Calculated properties

Compound  Space group  System  Theory  Remark  Result  observed
Ga3AlN4  Pmn21  -  G0W0 with spin-orbit coupling  -  calculated bandgap energy 4.19 eV  Al0.25Ga0.75N (alloy): optical gap 4.2 eV (film, nanostructure, 10 K, approximate absorption edge, waveguide layer in GaN quantum dot heterostructure, photoluminescence excitation)
tetragonal TlLaTe4  P4/nbm  (001)-oriented surface  r2SCAN+rVV10  -  IP 3.93 eV  -
rhombohedral Tm4BS3  R-3m  -  r2SCAN  4f moments left out; the magnetic order is undecided  magnetic moment 0.00 μ_B/atom  -
orthorhombic Sr2Si  Pnma  -  AMSET without the carriers' screening of phonons (r2SCAN's bands fitted to HSE06's, with spin-orbit coupling)  -  n-type carrier mobility at 900 K computed with AMSET 28 cm² V⁻¹ s⁻¹; n-type PF_max at 900 K calculated with AMSET 9.9 μW/(cm K²); thermoelectric power from AMSET for 10¹⁹ electrons/cm³ at 900 K -315 μV K⁻¹; zT_max (n-type, 900 K, assumed κ_lat) 0.48; AMSET electron mobility along the second-best axis at 900 K 16 cm² V⁻¹ s⁻¹; polar optical phonon scattering rate of electrons in the pure crystal at 900 K 158.8 per ps  -